Calculated properties

formula  symmetry  system  theory  result  lab value
NaBr  No. 194  initialized in the wurtzite phase  AM05  bulk modulus 15 GPa  NaBr (Fm-3m): bulk modulus 20.4 GPa (shock wave)
GeSiO4  P21  +1.5% uniaxial strain along [100]  DFT-PBEsol  volume 15.9 Å³/atom  -
VSi₄C₅  No. 156  -  PET-OMat-S (machine-learned potential)  energy of formation -0.12 eV/atom  -
ordered Sn₀.₅Si₀.₅O₂  No. 65  ε_biax = -4.5% in the (100) plane, all other strains zero  MACE-MPA-0 (machine-learned potential)  energy relative to the unstrained cell 80.21 meV/atom; mean in-plane stress, positive in tension -31.67 GPa  -